First-principles data

Task: estimate the r2SCAN meta-GGA result for Cs₂PtAs₂ in Cmcm, no. 63.
Answer: mass density 6.15 g cm⁻³, signed distance to the hull of all other phases (positive above) 223 meV/atom, cohesive energy of the solid 2.99 eV per atom and D(E_F) 0.66 per eV per atom

Task: estimate the GGA-PBE result for TaIrB in Pnma, no. 62.
Answer: mass density 16.60 g cm⁻³, cohesive energy of the solid 7.81 eV per atom and D(E_F) 0.42 per eV per atom